At the DFT-r2SCAN level, Mn3PdN antiperovskite shows a magnetization M of 0.0 μB/atom.